With DD-RSH-CAM, we obtain for interstitial C in MgO (Fm-3m) (remark: this charge state isn't settled) a distance from the C atom to its nearest neighbour, O (charge +4) of 1.38 Å, a distance from the C atom to its nearest neighbour, O (charge +1) of 1.18 Å, a distance from the C atom to its nearest neighbour, O (charge 0) of 1.27 Å, a distance from the C atom to its nearest neighbour, O (charge -1) of 1.37 Å and a distance from the C atom to its nearest neighbour, O (charge -2) of 1.50 Å.
Calculations on the gas-phase reaction SiI(OMe)3 → Si(OMe)3 + I with a collision-limit estimate on ωB97M-V//PBE0-D3(BJ) (remark: not checked against measurements) yield a log10 of an upper bound on the high-pressure rate constant in s⁻¹ (200 °C) of -20.9, a log10 of an upper bound on the high-pressure rate constant in s⁻¹ (300 °C) of -14.3 and a log10 of an upper bound on the high-pressure rate constant in s⁻¹ (400 °C) of -9.7.
With HSE06-D3(BJ)//r2SCAN+rVV10, we obtain for the reaction Si-H* + MoOCl4 → Si-Cl* + MoHOCl3 on H-terminated 4H-SiC(0001) (one H per surface Si atom) (cell footprint 0.98 nm²) (remark: r2SCAN+rVV10 missed its lab check on barriers; an electron probably moves on adsorption; on the hexagonally stacked one of this polytype's two terraces) an activation barrier (from the adsorbed state) of 1.80 eV.
Calculations on Zn-site B in indium gallium zinc oxide (R3m) (ordered model, q = +1, n_def = 1×10²⁰ cm⁻³, without phonon-carrier scattering) with HSE06 (partly with r2SCAN force constants) + T-matrix and Boltzmann transport (remark: the same calculation in r2SCAN missed its lab check on dopants that give free carriers; the defect's scattering is probably a little low; the real, disordered material conducts heat much less well) yield a lattice thermal conductivity at 300 K (perpendicular to c) of 20.8 W/(m K) and a lattice thermal conductivity at 300 K (along c) of 15.0 W/(m K).
With transition-state theory on r2SCAN+rVV10, we obtain for HfCl4 adsorbed on a full inhibitor layer of benzenethiol (bound by PhSH + OH* → C6H5S* + H2O; 4.2 per nm²), less one molecule per cell, on amorphous HfO2 with 6.7 OH per nm² (1.19 nm² cell, gas at 10 Pa) (remark: not checked against measurements; one patch of a glass that a learned potential made; with estimated vibrations) a log10 of the equilibrium fractional coverage by the intact molecule, ignoring reactions (250 °C) of -2.6.
With scalar-relativistic PBE0, we obtain for an isolated pair of neutral V and Sb atoms (lowest electronic state found, classical scattering by the repulsive part of the potential, by centre-of-mass energy) (remark: not checked against measurements) a momentum-transfer cross section (at 100 eV) of 4.63 Å², a momentum-transfer cross section (at 300 eV) of 2.82 Å², a momentum-transfer cross section (at 1000 eV) of 1.45 Å² and a momentum-transfer cross section (at 3000 eV) of 0.754 Å².
Calculations on the gas-phase reaction GaCl2(NEt2) → GaCl(NEt2) + Cl with CCSD(T)//PBE0-D3(BJ) (remark: not checked against measurements) yield a bond dissociation enthalpy at 298 K of 423.3 kJ/mol.
With r2SCAN+rVV10, we obtain for H adsorbed on clean Al(110), coverage 13.3 nm⁻² (simulation cell with a 0.90 nm² cross-section parallel to the surface) (remark: a rebuilt layer, which a real surface needn't reach; this method missed its lab check on level shifts) a work function of 4.53 eV and a change in work function from the unmodified surface of 0.36 eV.
Calculations on a surface Co atom (bonded to 7 Si, and to S of the adsorbate; 0.3 Å below the adsorbate-free surface's top heavy atom) beside intact adsorbed EtSH on clean Si-Co-Si trilayer-terminated CoSi₂(111) (adsorbed at an areal density of 0.91/nm²) with PBEsol ΔSCF on r2SCAN+rVV10 geometries (remark: its lab check passed, but had no case like this) yield a core-level Co 2p3/2 binding-energy shift (relative to the substrate's own line) of -0.13 eV.
Calculations on Ga₂Ca (P6₃/mmc, #194) (relaxed using the r2SCAN functional) with PBEsol + Boltzmann transport with a constant mean free path (remark: not checked against measurements) yield a transverse orbital magnetoresistance Δρ/ρ (averaged over three axes, with field times mean free path at 100 T nm) of 2.2 %, a transverse orbital magnetoresistance Δρ/ρ (averaged over three axes, with field times mean free path at 1000 T nm) of 81 %, a longitudinal orbital magnetoresistance Δρ/ρ (averaged over three axes, with field times mean free path at 100 T nm) of 0.43 % and a longitudinal orbital magnetoresistance Δρ/ρ (averaged over three axes, with field times mean free path at 1000 T nm) of 7.5 %.
With r²SCAN, we obtain for an O atom (bonded to 2 In and 1 Zn; 3.91 Å from the defect) at interstitial H (charge +1; as a hydroxyl; nearest metals In at 2.6 Å, In at 2.6 Å, In at 2.7 Å, Ga at 2.8 Å and Ga at 2.9 Å) in amorphous indium gallium zinc oxide with an atomic ratio of In:Ga:Zn = 3:1:2 (remark: such values missed their lab check; a learned potential made the glass; the sign means little, as η is near 1) a quadrupole coupling C_Q of ¹⁷O of -4.62 MHz and a field-gradient asymmetry η of 0.91.
With r2SCAN+rVV10, we obtain for the band of the bend of CH bonded to two C and Hf (the 2nd highest in wavenumber of 8 such; one mode per cell) at the reacting site after the step O-H* + Hf(MeCp)2Me(OMe) → O-Hf(MeCp)2(OMe)* + CH4 on hydroxylated α-Al2O3(0001), with 15.3 bridging OH per nm² (1.4 nm² cell) (remark: not checked against measurements; the product may have lower forms) an infrared intensity (per cell, field normal to the surface) of 0.3 km/mol.
Calculations on the reaction [C6H6N]* + Hf(NMe2)4 → NMe2* + [C6H6N]Hf(NMe2)3 (Hf(NMe2)4 = tetrakis(dimethylamido)hafnium) at a full inhibitor layer of aniline (bound by aniline + OH* → C6H6N* + H2O; 2.7 per nm²) on amorphous MoO₃ with 4.1 OH/nm² (model of the native oxide on Mo) (cell footprint 1.46 nm²) with r2SCAN+rVV10 (remark: not checked against measurements; a structure isn't fully relaxed; one patch of a glass that a learned potential made) yield a reaction energy (from the separated reactants to the adsorbed products) of -1.16 eV.
Calculations on the RuO₃(OH)* fragmentation step giving RuO₃* + OH* on an Ru(101̄1) slab with optB88-vdW//rev-vdW-DF2 (remark: this method puts whole depositions too far uphill; a bond is so stretched that an adsorbate may be little more than its pieces) yield a reaction energy (each species adsorbed separately) of -0.07 eV.
Calculations on interstitial H in amorphous In-Ga-Zn-O with an In:Ga:Zn atomic ratio of 5:1:3 (average over samples, Fermi energy at the conduction band bottom, with respect to ½H₂) with r²SCAN (remark: a learned potential made the glass; the activation energy is too high, to judge by measurements) yield a lowest formation energy plus long-range migration barrier (charge +1) of -0.16 eV.
With LAK ΔSCF on r2SCAN geometries, we obtain for an In atom (neighbours O at 2.04, 2.06, 2.16 and 2.27 Å; H at 1.80 Å; nearest metal Zn at 2.78 Å; 1.8 Å from the defect) at interstitial H (charge -1; as H on metal; nearest metals In at 1.8 Å, Zn at 1.8 Å, In at 3.0 Å, Zn at 3.1 Å and Zn at 3.2 Å) in amorphous indium gallium zinc oxide with an atomic ratio of In:Ga:Zn = 2:1:2 (remark: not checked against measurements; a learned potential made the glass; usually not the lowest form at this charge; without the cell's charged background, about 0.2 eV higher per unit of positive charge) a core-level In 3d binding-energy shift (relative to its element's mean in the defect-free film) of -0.47 eV.
Calculations on H loss from adsorbed SiH₄ to give SiH₃* and H* on the Ni/Si termination of NiSi(111) in the presence of preadsorbed Si (2.6 atoms nm⁻²) (1.16 nm² of surface per periodic cell) with rev-vdW-DF2 (remark: this method missed its lab check on clean surfaces' barriers) yield an activation barrier from the adsorbed reactant of 0.29 eV, a reverse activation barrier from the separately adsorbed products of 1.03 eV and an energy of the transition state relative to the gas-phase reactant of 0.06 eV.
With r²SCAN, we obtain for an O atom (bonded to 3 In and 1 Ga; 2.58 Å from the defect) (the lower in shift of 2 such) at an O vacancy holding one H (charge +1; as H on metal; the missing O was bonded to 2 In and 2 Ga; nearest metals Ga at 2.1 Å, In at 2.2 Å, In at 2.2 Å, Ga at 2.4 Å and In at 3.5 Å) in amorphous indium gallium zinc oxide with an atomic ratio of In:Ga:Zn = 3:2:1 (remark: not checked against measurements; a learned potential made the glass; without the cell's charged background, about 0.2 eV higher per unit of positive charge; with the core hole its sign may differ) an initial-state O 1s binding-energy shift (relative to its element's mean in the defect-free film) of 0.46 eV and an initial-state O 1s binding-energy shift (relative to the same atom without the defect) of 0.37 eV.
With r2SCAN on r2SCAN+rVV10 geometries, we obtain for 2H-MoSe2 (P63/mmc) with As on 2.08% of the Se sites (6.7×10²⁰ cm⁻³) (bulk layered crystal, periodic array of neutral dopants, at the undoped r2SCAN+rVV10 lattice, no spin-orbit coupling) (remark: not checked against measurements) a number of free holes per dopant of 1.
With rev-vdW-DF2, we obtain for CHCHCHC adsorbed on Rh(111) with an O precoverage of 6.0 nm⁻² (1.01 nm² of surface per periodic cell) a net Bader charge on the adsorbate of -0.14 e, a work function change on adsorption of -0.86 eV and a highest harmonic wavenumber of the adsorbate of 3054 cm-1.
Calculations on the second intermediate in the aqueous cleavage of the Si-O bond of SiF3-OB(OH)3⁻ (a cluster model of borosilicate glass) by HF with H3O⁺ (3 further explicit waters, etchant at 1 mol/L, its parts already together, associative path; at this point: adduct) with ωB97M-V/SMD//B3LYP-D4 yield a Si-O Wiberg bond order (bond to the leaving group) of 0.62, an intrinsic atomic orbital charge on the central Si of 2.06 e and an intrinsic atomic orbital charge on the leaving O of -0.77 e.
Calculations on an isolated neutral Ca–Cd atom pair (lowest electronic state found, relative to the separated-atom limit) with scalar-relativistic r2SCAN (remark: not checked against measurements) yield an interaction energy (0.6 Å apart) of 980.5 eV, an interaction energy (0.7 Å apart) of 567.1 eV, an interaction energy (0.8 Å apart) of 338.9 eV, an interaction energy (0.9 Å apart) of 212.5 eV, an interaction energy (1 Å apart) of 138.8 eV and an interaction energy (1.1 Å apart) of 93.12 eV.
With optB88-vdW//rev-vdW-DF2, we obtain for the Mo(111) surface reaction step Al(CH₃)₂(s) + MoCl₅(s) → Al(CH₃)₂Cl(s) + MoCl₄(s), with (s) denoting an adsorbed surface species (remark: this method puts whole depositions too far uphill) a reaction energy (each species adsorbed separately) of -0.69 eV.
With r2SCAN with HSE06 band edges, we obtain for an Er substitutional on Ga (Er_Ga) in wurtzite gallium nitride (chemical potentials referenced to the elemental phases) (remark: the guest's 4f shell is frozen; not checked against measurements) a formation energy with Fermi level in mid gap of -1.06 eV and a most stable charge with Fermi level in mid gap of 0.00 e.